DFT results

HfCu4Si2 (P42/mnm), (201) surface by r2SCAN → γ_surf 1.83 J/m2